The reaction HfCl4 → HfCl3* + Cl* (dissociative adsorption) on clean buckled-dimer Ge(100)-p(2×2) (surface cell area 1.28 nm²) was studied in transition-state theory on r²SCAN+rVV10 (remark: this method missed its lab check on barriers), where its log10(k/s⁻¹) from the adsorbed state at 100 °C equals 10.3, its log10(k/s⁻¹) from the adsorbed state at 200 °C equals 10.8, its log10(k/s⁻¹) from the adsorbed state at 300 °C equals 11.1 and its log10(k/s⁻¹) from the adsorbed state at 400 °C equals 11.4.

Within transition-state theory on HSE06-D3(BJ)//r²SCAN+rVV10, the reaction O-H* + O-Zr(C5H5)(NMe2)2* → (O)2Zr(C5H5)(NMe2)* + HNMe2 (later ligand exchange; following O-H* + ZrCp(NMe2)3 → O-Zr(C5H5)(NMe2)2* + HNMe2; the grafted Zr is bonded to one O of the surface) on amorphous SiO2 with 4.1 OH per nm² (1.45 nm² cell) (remark: r2SCAN+rVV10 missed its lab check on barriers; one patch of a glass that a learned potential made) is found to have a common logarithm of the reaction rate constant over the barrier (s⁻¹) at T = 100 °C of 8.3, a common logarithm of the reaction rate constant over the barrier (s⁻¹) at T = 200 °C of 9.2, a common logarithm of the reaction rate constant over the barrier (s⁻¹) at T = 300 °C of 9.9 and a common logarithm of the reaction rate constant over the barrier (s⁻¹) at T = 400 °C of 10.3.

The reaction N-H* + MgCp2 → N-Mg(C5H5)* + CpH (first ligand exchange) on β-Si₃N₄ (0001) surface with NH₂ and NH densities of 6.0 and 6.0 nm⁻², respectively (surface cell area 1.50 nm²) was studied in transition-state theory on ωB97M-V//r²SCAN+rVV10 (remark: r2SCAN+rVV10 missed its lab check on barriers; a higher saddle may lie on the way), where its log10(k/s⁻¹) from the adsorbed state at 100 °C equals -6.6, its log10(k/s⁻¹) from the adsorbed state at 200 °C equals -2.5, its log10(k/s⁻¹) from the adsorbed state at 300 °C equals 0.1 and its log10(k/s⁻¹) from the adsorbed state at 400 °C equals 1.9.

Within transition-state theory on r²SCAN+rVV10, the etch step (*Si)SiF3 + HF(g) + NH3(g) → *SiH + NH3(g) + SiF4(g) (HF breaking the last Si-Si back bond, with NH3 as the proton's relay; once the site has reacted with 2 HF) on Si(110):H (1 H per top Si) (1.25 nm² supercell) (remark: this method missed its lab check on barriers) is found to have a log10 of the rate constant of crossing the barrier in s⁻¹ (from an intermediate, 25 °C) of 5.7, a log10 of the rate constant of crossing the barrier in s⁻¹ (from an intermediate, 250 °C) of 9.2 and a log10 of the rate constant of crossing the barrier in s⁻¹ (from an intermediate, 600 °C) of 11.0.

Within transition-state theory on r²SCAN+rVV10, the reaction H* + H* → H2(g) (recombinative desorption) at facing atoms of two dimer rows (Ge-H and Ge-H) on H-covered Si(001)-2×1 (2.36 nm² cell) (remark: this method missed its lab check on barriers; the path was followed in a higher electronic state) is found to have a common logarithm of the reaction rate constant over the barrier (s⁻¹) at T = 400 °C of -1.2, a common logarithm of the reaction rate constant over the barrier (s⁻¹) at T = 600 °C of 2.2, a common logarithm of the reaction rate constant over the barrier (s⁻¹) at T = 800 °C of 4.3 and a common logarithm of the reaction rate constant over the barrier (s⁻¹) at T = 1000 °C of 5.8.

Within transition-state theory on HSE06-D3(BJ)//r²SCAN+rVV10, the reaction SiH2Cl* + H* → SiH2* + HCl(g) (elimination from an adsorbed fragment; the group's Cl leaves with the other site's H, and its Si atom bonds to that site) at an atom of a step's edge and a top atom bonded to it (C-SiH2Cl and Si-H) on otherwise hydrogen-covered (0001) face of 4H-SiC with bilayer steps (surface cell area 2.62 nm²) (remark: not checked against measurements) is found to have a log10 of the rate coefficient in s⁻¹ for crossing the barrier from the path's starting point at 1100 °C of 3.9, a log10 of the rate coefficient in s⁻¹ for crossing the barrier from the path's starting point at 1350 °C of 5.5 and a log10 of the rate coefficient in s⁻¹ for crossing the barrier from the path's starting point at 1600 °C of 6.7.

The etch step *MoCl3 + *Cl → MoCl4(g) (the Mo is an adatom, and takes Cl from the terrace) on Mo(110) with a terrace Cl density of 5.4 per nm² (surface unit cell of 1.12 nm²) was studied in transition-state theory on RPBE//r²SCAN+rVV10 (remark: not checked against measurements; a structure isn't fully relaxed; its electronic state is in doubt; the products lie above the transition state), where its log10(k [s⁻¹]) of the activated step at 25 °C equals 8.5, its log10(k [s⁻¹]) of the activated step at 250 °C equals 10.1 and its log10(k [s⁻¹]) of the activated step at 600 °C equals 11.0.

Within transition-state theory on RPBE//r²SCAN+rVV10, the reaction In (second layer) + Ge (top layer) → In (top layer) + Ge (second layer) (direct exchange between the top two layers; the two bonded atoms swap places directly, with no adatom or vacancy to help) on clean Si(001)-2x1, Ge top layer (surface cell area 2.36 nm²) (remark: not checked against measurements) is found to have a common logarithm of the reaction rate constant over the barrier (s⁻¹) at T = 400 °C of 8.0, a common logarithm of the reaction rate constant over the barrier (s⁻¹) at T = 600 °C of 9.1, a common logarithm of the reaction rate constant over the barrier (s⁻¹) at T = 800 °C of 9.8 and a common logarithm of the reaction rate constant over the barrier (s⁻¹) at T = 1000 °C of 10.3.

Within transition-state theory on rev-vdW-DF2//r²SCAN+rVV10, the reaction BH3(g) → BH2* + H* (dissociative adsorption; BH2 goes to the Si atom and H to the P atom) at the two atoms of one dimer (bare Si and bare P) on clean Si(001)-2×1 (2.36 nm² cell) (remark: r2SCAN+rVV10 missed its lab check on barriers; a lower path may exist) is found to have a log10(k/s⁻¹) from the adsorbed state at 400 °C of 7.0, a log10(k/s⁻¹) from the adsorbed state at 600 °C of 8.6, a log10(k/s⁻¹) from the adsorbed state at 800 °C of 9.7 and a log10(k/s⁻¹) from the adsorbed state at 1000 °C of 10.4.

The etch step *Hf + *NH2 + HF(g) + NH3(g) → *Hf-F + NH3(g) + NH3(g) (HF turning NH2 into NH3, with NH3 as the proton's relay) on aminated (001) monoclinic HfO₂ covered by 3.8 bridging NH₂ and 3.8 bridging OH per square nanometre (surface unit cell of 1.06 nm²) was studied in transition-state theory on ωB97M-V//r²SCAN+rVV10 (remark: not checked against measurements; a lower path may exist; the products lie above the transition state; the surface is metastable, as it has a lower form), where its log10(k/s⁻¹) from the adsorbed state at 25 °C equals 10.3, its log10(k/s⁻¹) from the adsorbed state at 250 °C equals 11.2 and its log10(k/s⁻¹) from the adsorbed state at 600 °C equals 11.6.

The reaction N-H* + AlMe3 → N-AlMe2* + CH4 (first ligand exchange) on AlN(101̄0) surface terminated by one NH₂ per top-layer Al and one H per top-layer N (surface cell area 0.93 nm²) was studied in transition-state theory on ωB97M-V//r²SCAN+rVV10 (remark: r2SCAN+rVV10 missed its lab check on barriers; a higher saddle may lie on the way; other bonds change too), where its log10(k/s⁻¹) from the adsorbed state at 100 °C equals -3.6, its log10(k/s⁻¹) from the adsorbed state at 200 °C equals -0.2, its log10(k/s⁻¹) from the adsorbed state at 300 °C equals 1.9 and its log10(k/s⁻¹) from the adsorbed state at 400 °C equals 3.5.